DFT results

1. Nb3 S7 Te1 W1 (Pm), at 4.5 GPa: r²SCAN+rVV10 length of lattice vector a 5.707 Å, cell length b 3.299 Å, c-axis lattice parameter 11.98 Å, theoretical density 5.999 g cm⁻³, mean NN distance 2.451 Å, minimum first-shell distance around S 2.387 Å